DFT results

Compound & Symmetry & System & Theory & Remark & Result & experiment \\
\hline
HP-bismuth sesquioxide(10-10) surface & P31c, No. 159 & slab: large & the study of adsorption in HSE06 (starting from r2SCAN's structures) & - & OH adsorption energy (HSE06) 1.59 eV & - \\
Sc3GaO6 & R-3 & - & hybrid DFT (HSE06) & - & calculated minimum direct band gap 6.37 eV & - \\
Li$_3$Ba$_3$YSc$_2$O$_9$ & C222$_1$, No. 20 & - & G0W0@r2SCAN & - & calculated G0W0 band gap 5.13 eV & - \\
CdZnBe$_3$S$_5$ & P1, No. 1 & - & r2SCAN+rVV10 & - & formation energy per atom -1.06 eV/atom & - \\
In$_2$Ta$_3$HSe$_6$ & P6$_3$/mcm, No. 193 & - & DFT (PBEsol) & - & mean atomic volume 21.5 Å³/atom & - \\
beta-antimony(III) bromide & - & - & r2SCAN+rVV10 & - & total magnetic moment per atom 0.00 μ_B/atom & - \\
MgTi3N & Pm-3m & - & DFT (r2SCAN) & - & total magnetic moment per atom 0.00 μ_B/atom & - \\
La4Si3 & I-43d & - & r2SCAN+rVV10 & - & shear modulus G 32 GPa; elastic modulus 80 GPa & - \\
K$_2$ZnZrSe$_3$S & Cm, No. 8 & - & r2SCAN+rVV10 & - & formation energy per atom -1.41 eV/atom & - \\
MnMoN2 & P63/mmc & (10-14) surface & DFT (r2SCAN) & - & specific surface energy 2.19 J/m² & - \\
Ir$_6$ZnAl$_5$ & Immm, No. 71 & - & DFT (r2SCAN) & - & mean atomic volume 13.4 Å³/atom & - \\
ScOs$_3$Be$_2$Al$_6$ & P6/mmm, No. 191 & - & DFT (r2SCAN) & - & formation energy per atom -0.41 eV/atom & - \\
Sc3HfN4 & R-3m & - & DFT (r2SCAN) & - & mass density 6.71 g/cm³; energy above the lowest-energy combination of other phases 20 meV per atom; atomisation energy per atom 6.86 eV/atom; electronic density of states at the Fermi level N(E$_F$) 0.15 per eV per atom & - \\
TlBaBiTeO$_6$ & F-43m, No. 216 & - & DFT (r2SCAN) & - & total magnetic moment per atom 0.00 μ_B/atom & - \\
paramelaconite (Cu$_4$O$_3$) & - & - & DFT (r2SCAN) & - & mass density 6.06 g/cm³; energy above the lowest-energy combination of other phases 13 meV per atom; atomisation energy per atom 4.09 eV/atom & density = 6.04 g/cm³ (paramelaconite, tetragonal) \\
Sc4Ta2C5 & P2/m & - & DFT (r2SCAN) & - & shear modulus G 133 GPa; elastic modulus 320 GPa & - \\
V$_5$As$_4$ & I4/m, No. 87 & - & DFT (r2SCAN) & - & mass density 6.62 g/cm³; energy above the lowest-energy combination of other phases 39 meV per atom; atomisation energy per atom 4.46 eV/atom; electronic density of states at the Fermi level N(E$_F$) 0.50 per eV per atom & - \\
Ir5HgPb2Sn4 & P-3m1 & - & DFT (r2SCAN) & - & formation energy per atom -0.07 eV/atom & - \\
Hf4C3 & Pm-3m & - & DFT (r2SCAN) & - & shear modulus G 154 GPa; elastic modulus 373 GPa & - \\
BaSr$_6$GdMg$_8$O$_{16}$ & Pm, No. 6 & - & hybrid DFT (HSE06) & - & calculated energy band gap 0.29 eV & - \\
LiAg7Hg3Sn4TcTe8Se8 & P1 & (1-11) surface & r2SCAN+rVV10 & - & specific surface energy 0.40 J/m² & - \\
Mg2In2SeS4 & P-3m1 & - & HSE06 with spin-orbit coupling & - & minimum direct gap minus fundamental gap from HSE06 with spin-orbit coupling 0.00 eV; decrease in the HSE06 bandgap on including SOC 0.14 eV & - \\
Cs2Li8Se3S2 & I4/mmm & - & hybrid DFT (HSE06) & - & calculated energy band gap 3.31 eV & - \\
NaSr$_3$Th$_2$Cu$_5$Si$_5$ & R3m, No. 160 & - & r2SCAN+rVV10 & the magnetic order is undecided & largest site-resolved magnetic moment 0.04 μ_B; saturation magnetisation μ_0M_s 0.02 T; absolute spin polarisation at the Fermi level 13 % & - \\
Fe$_3$AlTe$_2$(0001) surface & P6$_3$/mmc, No. 194 & slab: large & learned potential, on a structure that it relaxed and DFT didn't & - & ΔE_O* (MLFF energy and relaxation, not DFT-relaxed) 1.86 eV & - \\
MgSc$_2$Ga$_2$O$_7$ & Pm, No. 6 & - & DFT (r2SCAN) & - & K$_0$ 182 GPa & - \\
Pt$_2$SnSb(103) surface & Pmmn, No. 59 & - & DFT (r2SCAN) & - & WF 4.68 eV & - \\
V$_2$CN & P6$_3$/mmc, No. 194 & - & DFT (r2SCAN) & - & mass density 6.09 g/cm³; energy above the lowest-energy combination of other phases 123 meV per atom; atomisation energy per atom 6.29 eV/atom; electronic density of states at the Fermi level N(E$_F$) 0.54 per eV per atom & - \\
Sc$_3$Bi$_2$I$_2$ & R-3m, No. 166 & - & r2SCAN+D4 & - & shear modulus G 17 GPa; elastic modulus 42 GPa & - \\
La4Be61Si6 & P3 & - & DFT (r2SCAN) & - & mean atomic volume 10.2 Å³/atom & - \\
La$_2$UO$_6$ & Immm, No. 71 & - & DFT (r2SCAN) & - & total magnetic moment per atom 0.00 μ_B/atom & - \\
Cu$_{16}$MgGa$_6$ZrB$_8$S$_{32}$ & P-4, No. 81 & - & r2SCANh & - & formation energy per atom -0.65 eV/atom & - \\